Computed values

PBEsol at r2SCAN's lattice predicts that the B–N complex (B$_\text{Al}$–N$_\text{i}$) in w-aluminum nitride (Cs geometry, charge q = +2) has an average B–N bond length over 3 bonds to the defect B of 1.462 Å and an average N–N bond length over 2 bonds to the defect N of 1.407 Å.